## MgInAlSiO$_{6}$ in R3
r²SCAN results
formation energy: -2.68 eV atom⁻¹

## TlSr$_{11}$Te$_{12}$O$_{48}$ in P2
r²SCAN results
mass per unit volume: 5.20 g/cm3
decomposition energy (negative if stable): 9 meV atom⁻¹
cohesive energy (E$_{coh}$): 4.45 eV atom⁻¹

## VRh3 in Pm-3m, (110) surface
r²SCAN results
E$_{vac}$ − E$_{F}$: 4.29 eV

## KLa$_{2}$GdO$_{4}$I$_{2}$ in P4/mmm
r2SCAN+rVV10 results
remark: the magnetic order is undecided
magnetic moment: 0.70 μB per atom

## Rh$_{3}$Pd$_{4}$As$_{10}$P$_{4}$ in P2$_{1}$/c
r²SCAN results
mass per unit volume: 7.41 g/cm3
decomposition energy (negative if stable): 30 meV atom⁻¹
cohesive energy (E$_{coh}$): 4.02 eV atom⁻¹
density of states at the Fermi level: 0.22 per eV per atom

## CuAsO$_{2}$ in Pbcm
derived from HSE06, and from the study of doping limits (r2SCAN+rVV10, against HSE06's band edges) results
width of the Fermi-level window between the doping limits: 1.01 eV

## CuPSe$_{2}$ in Pbcn
r2SCAN+rVV10 results
calculated E$_{g}$: 0.66 eV

## NiNb$_{7}$S$_{16}$ in P2$_{1}$/m
r2SCAN+rVV10 results
mass per unit volume: 4.35 g/cm3
cohesive energy (E$_{coh}$): 5.31 eV atom⁻¹

## ZnGa$_{2}$SnAs$_{4}$ in I-4, H interstitial
r2SCAN+rVV10 results
remark: may include the filling of a band
binding energy of an extra hydrogen atom to the host lattice: -1.53 eV

## Sc$_{6}$Zr$_{2}$WC$_{8}$ in C2/m
r²SCAN results
mass per unit volume: 5.39 g/cm3
decomposition energy (negative if stable): 56 meV atom⁻¹
cohesive energy (E$_{coh}$): 6.78 eV atom⁻¹
density of states at the Fermi level: 0.13 per eV per atom

## Rb$_{2}$TiO$_{3}$ in Cmce
r²SCAN results
mass per unit volume: 3.71 g/cm3
decomposition energy (negative if stable): 6 meV atom⁻¹
cohesive energy (E$_{coh}$): 5.07 eV atom⁻¹

## Li$_{2}$LaGdNb$_{20}$O$_{32}$ in P1
r²SCAN results
formation energy: -2.58 eV atom⁻¹